Q: What does PET-MAD-S 1.6 (machine-learned potential) give for C5GeSi4 [Cm]?
A: The bulk modulus B_0 is 201 GPa.

Task: estimate the PET-OMat-S (machine-learned potential) result for Ge4SiSn5 [Cm].
Answer: bulk modulus B_0 45 GPa

Q: What does PBE+D3(BJ) give for InGaS2 [P-6m2]?
A: The bulk modulus B_0 is 32 GPa.

Q: What does PET-OMat-S (machine-learned potential) give for Hg5S4Te [I-4m2]?
A: The bulk modulus B_0 is 45 GPa.

Q: What does MACE-MPA-0 (machine-learned potential) give for Ge2COS [Cc]?
A: The bulk modulus B_0 is 43 GPa.

Q: What does DFT-PBEsol give for HfN3Zr2 [P-3m1] (with the lattice vectors of Zr2TiN3)?
A: The bulk modulus B_0 is 353 GPa.

Q: What does DFT-PBEsol give for AlGaInP3 [Cm]?
A: The bulk modulus B_0 is 79 GPa.

Task: estimate the DFT-r2SCAN result for SiV [Fm-3m].
Answer: bulk modulus B_0 146 GPa

Q: What does PET-OMat-S (machine-learned potential) give for B8CuMn [C2/m]?
A: The bulk modulus B_0 is 217 GPa.

Task: estimate the PET-MAD-S 1.6 (machine-learned potential) result for GeHf5N8 [Pm].
Answer: bulk modulus B_0 118 GPa

Q: What does DFT-PBE give for Mg3O2Se [P-3m1] (with the lattice vectors of Mg3O2S) (remark: doubtful: differences from other cells or methods may come from unequal k-meshes, smearings or other settings)?
A: The bulk modulus B_0 is 135 GPa.

Q: What does SevenNet-l3i5+D3(BJ) (machine-learned potential) give for Ba2GaO6Ta [Fm-3m]?
A: The bulk modulus B_0 is 157 GPa.